Computed values

compound  space group  functional  ratio of absorption cross-section to particle volume for a small sphere suspended in water at wavelengths of 400 to 700 nm [μm²/μm³]  ratio of absorption cross-section to particle volume for a small sphere suspended in water at wavelengths of 700 to 1350 nm [μm²/μm³]
SrIn4Ga3  P4/mmm  r2SCAN  9.4  3.8
Sr2AuZnN  P21/m  r2SCAN  24  13
SrYGe3  Cmcm  r2SCAN  13  7.1
SrHgAl  Imm2  r2SCAN  18  5.6